{"compound": "amorphous InGaZnO4", "system": "O atom (of a hydroxyl; neighbours Ga at 1.95 Å (which has 5 O), Zn at 2.03 Å (5 O), In at 2.26 Å (5 O); H at 1.009 Å; 1.01 Å from the defect) at an O vacancy holding two H (charge +2; as one H on metal and a hydroxyl; the missing O was bonded to 2 In, 1 Ga and 1 Zn; nearest metals Ga at 2.0 Å, In at 2.2 Å, Zn at 2.5 Å, In at 2.5 Å and Zn at 3.2 Å)", "method": "HSE06 on r2SCAN geometries", "remark": "such values missed their lab check; a learned potential made the glass", "oxygen-17 quadrupolar coupling C_Q [MHz]": -4.12, "ηQ": 0.41}